compound & system & method & remark & result \\
\hline
interstitial H in amorphous Ga-Zn-O with an Ga/Zn atomic ratio of 5/1 & 174-atom sample no. 7 & DD-PBE0 + transition-state theory with r2SCAN prefactors & a learned potential made the glass; the activation energy is too high, to judge by measurements & E$_a$(D) of the defect (q = +1, 100–400 °C) 1.17 eV; log D$_0$ (base 10, D$_0$ in cm²/s) from the Arrhenius relation D = D$_0$ exp(-E$_a$/kT), q = +1, 100 to 400 °C -1.5 \\
vacant O site in amorphous InGaZnO$_4$ (270 K/ps quench) & 168-atom sample no. 1 & HISS + transition-state theory with r2SCAN prefactors & a learned potential made the glass; not checked against measurements; corrected for the glass's own relaxation & E$_a$(D) of the defect (q = +2, 100–400 °C) 1.79 eV; log D$_0$ (base 10, D$_0$ in cm²/s) from the Arrhenius relation D = D$_0$ exp(-E$_a$/kT), q = +2, 100 to 400 °C -0.6 \\
interstitial H in amorphous Ga-Zn oxide (Ga:Zn = 2:1) & 168-atom sample no. 7 & DD-PBE0 + transition-state theory with r2SCAN prefactors & a learned potential made the glass; the activation energy is too high, to judge by measurements & E$_a$(D) of the defect (q = +1, 100–400 °C) 1.18 eV; log D$_0$ (base 10, D$_0$ in cm²/s) from the Arrhenius relation D = D$_0$ exp(-E$_a$/kT), q = +1, 100 to 400 °C -1.9 \\
interstitial H in amorphous In-Zn oxide (In:Zn = 2:1) & 168-atom sample no. 3 & HSE06 + transition-state theory with r2SCAN prefactors & a learned potential made the glass; the activation energy is too high, to judge by measurements; the highest saddle's energy is only estimated & E$_a$(D) of the defect (q = +1, 100–400 °C) 1.62 eV; log D$_0$ (base 10, D$_0$ in cm²/s) from the Arrhenius relation D = D$_0$ exp(-E$_a$/kT), q = +1, 100 to 400 °C -2.0 \\
O vacancy in amorphous In–Ga–Zn–O with a cation ratio In:Ga:Zn of 1:4:1 & mean over samples & HSE06 (relaxed in HSE06) + transition-state theory with r2SCAN prefactors & a learned potential made the glass; not checked against measurements & E$_a$(D) of the defect (q = +2, 100–400 °C) 1.49 eV \\
interstitial H in amorphous In-Ga-Zn oxide (In:Ga:Zn = 10:1:1) & 177-atom sample no. 3 & HSE06 (relaxed in HSE06) + transition-state theory with r2SCAN prefactors & a learned potential made the glass; the activation energy is too high, to judge by measurements & E$_a$(D) of the defect (q = +1, 100–400 °C) 1.25 eV; log D$_0$ (base 10, D$_0$ in cm²/s) from the Arrhenius relation D = D$_0$ exp(-E$_a$/kT), q = +1, 100 to 400 °C -1.1 \\
H interstitial in amorphous In-Ga-Zn-O (In:Ga:Zn = 2:3:1) & 174-atom sample no. 5 & HISS + transition-state theory with r2SCAN prefactors & a learned potential made the glass; the activation energy is too high, to judge by measurements; the highest saddle's energy is only estimated & E$_a$(D) of the defect (q = +1, 100–400 °C) 1.69 eV; log D$_0$ (base 10, D$_0$ in cm²/s) from the Arrhenius relation D = D$_0$ exp(-E$_a$/kT), q = +1, 100 to 400 °C -0.9 \\
an O vacancy in amorphous In-Ga-Zn oxide (In:Ga:Zn = 5:1:3) & 168-atom sample no. 2 & DD-PBE0 + transition-state theory with r2SCAN prefactors & a learned potential made the glass; not checked against measurements; the highest saddle's energy is only estimated; corrected for the glass's own relaxation & E$_a$(D) of the defect (q = +2, 100–400 °C) 1.15 eV; log D$_0$ (base 10, D$_0$ in cm²/s) from the Arrhenius relation D = D$_0$ exp(-E$_a$/kT), q = +2, 100 to 400 °C -2.5 \\
an O vacancy in amorphous In-Ga oxide (In:Ga = 1:2) & 180-atom sample no. 5 & HSE06 + transition-state theory with r2SCAN prefactors & a learned potential made the glass; not checked against measurements & E$_a$(D) of the defect (q = +2, 100–400 °C) 1.08 eV; log D$_0$ (base 10, D$_0$ in cm²/s) from the Arrhenius relation D = D$_0$ exp(-E$_a$/kT), q = +2, 100 to 400 °C -2.0 \\
H interstitial in amorphous In-Ga-Zn-O (In:Ga:Zn = 2:1:2) & 161-atom sample no. 2 & r2SCAN + transition-state theory & a learned potential made the glass; the activation energy is too high, to judge by measurements & E$_a$(D) of the defect (q = +1, 100–400 °C) 1.43 eV; log D$_0$ (base 10, D$_0$ in cm²/s) from the Arrhenius relation D = D$_0$ exp(-E$_a$/kT), q = +1, 100 to 400 °C -1.0 \\
interstitial H in amorphous In-Zn oxide (In:Zn = 1:3) & 153-atom sample no. 5 & DD-PBE0 + transition-state theory with r2SCAN prefactors & a learned potential made the glass; the activation energy is too high, to judge by measurements; the highest saddle's energy is only estimated & E$_a$(D) of the defect (q = +1, 100–400 °C) 1.33 eV; log D$_0$ (base 10, D$_0$ in cm²/s) from the Arrhenius relation D = D$_0$ exp(-E$_a$/kT), q = +1, 100 to 400 °C -1.7 \\
H interstitial in amorphous In-Ga-Zn-O (In:Ga:Zn = 2:2:1) & 168-atom sample no. 6 & r2SCAN + transition-state theory & a learned potential made the glass; the activation energy is too high, to judge by measurements; corrected for the glass's own relaxation & E$_a$(D) of the defect (q = +1, 100–400 °C) 1.31 eV; log D$_0$ (base 10, D$_0$ in cm²/s) from the Arrhenius relation D = D$_0$ exp(-E$_a$/kT), q = +1, 100 to 400 °C -1.3 \\
O vacancy in amorphous In–Ga–Zn–O with a cation ratio In:Ga:Zn of 1:3:6 & 154-atom sample no. 8 & r2SCAN + transition-state theory & a learned potential made the glass; not checked against measurements & E$_a$(D) of the defect (q = +2, 100–400 °C) 1.07 eV; log D$_0$ (base 10, D$_0$ in cm²/s) from the Arrhenius relation D = D$_0$ exp(-E$_a$/kT), q = +2, 100 to 400 °C -2.0 \\
interstitial H in amorphous In-Zn-O with an In/Zn atomic ratio of 1/2 & 156-atom sample no. 5 & DD-PBE0 + transition-state theory with r2SCAN prefactors & a learned potential made the glass; the activation energy is too high, to judge by measurements & E$_a$(D) of the defect (q = +1, 100–400 °C) 1.32 eV; log D$_0$ (base 10, D$_0$ in cm²/s) from the Arrhenius relation D = D$_0$ exp(-E$_a$/kT), q = +1, 100 to 400 °C -0.5 \\
O vacancy in amorphous In–Ga–Zn–O with a cation ratio In:Ga:Zn of 5:1:6 & mean over samples & r2SCAN + transition-state theory & a learned potential made the glass; not checked against measurements & E$_a$(D) of the defect (q = +2, 100–400 °C) 1.17 eV \\
oxygen vacancy in amorphous gallium–zinc oxide (Ga:Zn atomic ratio 1:2) & 156-atom sample no. 4 & r2SCAN + transition-state theory & a learned potential made the glass; not checked against measurements & E$_a$(D) of the defect (q = +2, 100–400 °C) 1.93 eV; log D$_0$ (base 10, D$_0$ in cm²/s) from the Arrhenius relation D = D$_0$ exp(-E$_a$/kT), q = +2, 100 to 400 °C 0.8 \\
O vacancy in amorphous In–Ga–Zn–O with a cation ratio In:Ga:Zn of 1:1:2 & mean over samples & HISS + transition-state theory with r2SCAN prefactors & a learned potential made the glass; not checked against measurements & E$_a$(D) of the defect (q = +2, 100–400 °C) 1.47 eV \\
H interstitial in amorphous In-Ga-Zn-O (In:Ga:Zn = 4:1:1) & 174-atom sample no. 7 & HSE06 + transition-state theory with r2SCAN prefactors & a learned potential made the glass; the activation energy is too high, to judge by measurements; corrected for the glass's own relaxation & E$_a$(D) of the defect (q = +1, 100–400 °C) 1.05 eV; log D$_0$ (base 10, D$_0$ in cm²/s) from the Arrhenius relation D = D$_0$ exp(-E$_a$/kT), q = +1, 100 to 400 °C -1.3 \\
interstitial H in amorphous In-Zn-O with an In/Zn atomic ratio of 5/1 & 174-atom sample no. 6 & HSE06 (relaxed in HSE06) + transition-state theory with r2SCAN prefactors & a learned potential made the glass; the activation energy is too high, to judge by measurements & E$_a$(D) of the defect (q = +1, 100–400 °C) 1.30 eV; log D$_0$ (base 10, D$_0$ in cm²/s) from the Arrhenius relation D = D$_0$ exp(-E$_a$/kT), q = +1, 100 to 400 °C -1.0 \\
interstitial H in amorphous Ga2O3 & 180-atom sample no. 7 & HSE06 (relaxed in HSE06) + transition-state theory with r2SCAN prefactors & a learned potential made the glass; the activation energy is too high, to judge by measurements & E$_a$(D) of the defect (q = +1, 100–400 °C) 1.17 eV; log D$_0$ (base 10, D$_0$ in cm²/s) from the Arrhenius relation D = D$_0$ exp(-E$_a$/kT), q = +1, 100 to 400 °C -2.0 \\
oxygen vacancy in amorphous indium–gallium oxide (In:Ga atomic ratio 2:1) & 180-atom sample no. 8 & r2SCAN + transition-state theory & a learned potential made the glass; not checked against measurements; the highest saddle's energy is only estimated & E$_a$(D) of the defect (q = +2, 100–400 °C) 0.94 eV; log D$_0$ (base 10, D$_0$ in cm²/s) from the Arrhenius relation D = D$_0$ exp(-E$_a$/kT), q = +2, 100 to 400 °C -3.0 \\
H interstitial in amorphous In-Ga-Zn-O (In:Ga:Zn = 4:2:3) & 168-atom sample no. 6 & HISS + transition-state theory with r2SCAN prefactors & a learned potential made the glass; the activation energy is too high, to judge by measurements; the highest saddle's energy is only estimated & E$_a$(D) of the defect (q = +1, 100–400 °C) 1.12 eV; log D$_0$ (base 10, D$_0$ in cm²/s) from the Arrhenius relation D = D$_0$ exp(-E$_a$/kT), q = +1, 100 to 400 °C -1.3 \\
oxygen vacancy in amorphous indium–zinc oxide (In:Zn atomic ratio 1:5) & 150-atom sample no. 3 & r2SCAN + transition-state theory & a learned potential made the glass; not checked against measurements; corrected for the glass's own relaxation; a lower path may be missing & E$_a$(D) of the defect (q = +2, 100–400 °C) 1.09 eV; log D$_0$ (base 10, D$_0$ in cm²/s) from the Arrhenius relation D = D$_0$ exp(-E$_a$/kT), q = +2, 100 to 400 °C -1.6 \\
interstitial H in amorphous In-Ga-Zn oxide (In:Ga:Zn = 2:1:3) & 162-atom sample no. 3 & HSE06 + transition-state theory with r2SCAN prefactors & a learned potential made the glass; the activation energy is too high, to judge by measurements & E$_a$(D) of the defect (q = +1, 100–400 °C) 1.20 eV; log D$_0$ (base 10, D$_0$ in cm²/s) from the Arrhenius relation D = D$_0$ exp(-E$_a$/kT), q = +1, 100 to 400 °C -1.2 \\